Simulation summary

| formula | system | method | remark | core-level N 1s binding-energy shift (relative to N bonded to 2 C and Ta in gaseous Ta(NMe2)5, 1.45, 1.45 and 2.04 Å from its heavy neighbours) [eV] |
|---|---|---|---|---|
| amorphous SiO2 with 4.1 OH per nm² | N atom (in a molecule with no bond to the surface; bonded to 2 C and Ta; one of 4 alike) of intact adsorbed Ta(NMe2)5, coverage 0.69 per nm² | PBEsol ΔSCF on r²SCAN+rVV10 geometries | not checked against measurements; one small patch, and a learned potential made the glass; the surface is metastable, as it has a lower form; at best metastable, as a reacted form is lower | -0.10 |